Simulation summary

| Compound | Symmetry | System | Theory | Remark | ΔE_f [eV] |
|---|---|---|---|---|---|
| ordered W0.75Mo0.25SeTe | P-6m2 | neutral Mo_W (next to 3 Se and 3 Te), 48-atom supercell, elemental reference states | HSE06 | doubtful: it includes the strain energy of another functional's geometry | -0.54 |